Calculated properties

formula, system, functional, remark, "calculated average energy of the second-lowest in-gap majority-spin Mn d state, referenced to the valence band maximum [eV]", calculated bottom of the second-lowest majority-spin Mn d level in the gap (above the valence band edge) [eV], calculated top of the second-lowest majority-spin Mn d level in the gap (above the valence band edge) [eV], "filling of the second majority-spin Mn d level in the gap, counted from the bottom [%]", share on Mn of the second-lowest majority-spin Mn d level in the gap [%]
"Ga-site-doped GaN (P63mc, [Mn]/([Mn]+[Ga]) = 2.78%, N_Mn = 1.2×10²¹ cm⁻³)", "periodic doping, neutral charge state, lattice vectors held at pristine r2SCAN values, 3m symmetry at the dopant, SOC off", HSE06 on r2SCAN geometries, not checked against measurements, 0.96, 0.96, 0.96, 100, 53